DFT results

- Ag2CdGeTe4 in I-4, No. 82: HSE06 cell volume per atom 33 Å³ per atom
- Y6Ni2Pt in Immm: r2SCAN formation energy from the elements -0.5 eV/atom
- Cu2ZnSiSe2S2 in C2, No. 5: an optimally tuned hybrid with spin-orbit coupling calculated bandgap 2.2 eV
- Ca4BiBr5 in C2/m, No. 12: HSE06 formation energy from the elements -1.9 eV/atom